Computed values

Within transition-state theory on optB88-vdW//r2SCAN+rVV10 (no better than guessing on published processes), the initial uptake of bis(ethylbenzene)molybdenum after the inhibitor aniline (100 Pa; a full layer wherever it stays) on bare W(110) vs. amorphous Si₃N₄ (4.3 nm⁻² NH₂, 4.3 nm⁻² NH) (precursor supplied at 10 Pa) (remark: r2SCAN+rVV10 missed its lab check on sticking probabilities; first steps on ideal surfaces, not a film's selectivity; one patch of a glass that a learned potential made; the slab has a lower form; this approach missed its lab check on selectivity; uptake on Si3N4 is rough; uptake on W(110) may be too high) is found to have a log10 of the ratio of the uptake rate on W(110) to that on Si₃N₄ at 150 °C of 14.7, a log10 of the ratio of the uptake rate on W(110) to that on Si₃N₄ at 250 °C of 13.2 and a log10 of the ratio of the uptake rate on W(110) to that on Si₃N₄ at 350 °C of 12.2.